Within r2SCAN+rVV10//rev-vdW-DF2, the reaction MoO2I2(g) + 2/9 (CH3)3CNH2(g) → Mo(s) + 8/9 CO2(g) + 1/9 N2(g) + 2/9 H2O(g) + 2 HI(g) (remark: this method missed its lab check, putting depositions too far uphill) is found to have an electronic energy of reaction of 2.05 eV, a ΔG<sub>rxn</sub> (200 °C, each gas at 1 bar) of 0.59 eV, a ΔG<sub>rxn</sub> (300 °C, each gas at 1 bar) of 0.34 eV and a ΔG<sub>rxn</sub> (400 °C, each gas at 1 bar) of 0.09 eV.

Within r2SCAN+rVV10//rev-vdW-DF2, the reaction 1/2 [RuCl4]2(g) + 4 HI(g) → Ru(s) + 2 I2(g) + 4 HCl(g) (remark: this method missed its lab check, putting depositions too far uphill) is found to have an electronic energy of reaction of -1.04 eV, a ΔG<sub>rxn</sub> (200 °C, each gas at 1 bar) of -1.83 eV, a ΔG<sub>rxn</sub> (300 °C, each gas at 1 bar) of -2.01 eV and a ΔG<sub>rxn</sub> (400 °C, each gas at 1 bar) of -2.18 eV.